DFT results

Al4HfTiO10 in Amm2
functional: r2SCAN+D3(BJ)
static dielectric constant: 18.2